First-principles data

## Zn9Ni2Th [I4_1/amd, #141]
RPBE results
remark: −1.65 eV on another face
adsorption energy of CO calculated with the RPBE functional: -1.10 eV

## CoMo3Zr2(10-10) surface [P6_3/mmc, #194]
RPBE results
adsorption energy of CO calculated with the RPBE functional: -2.60 eV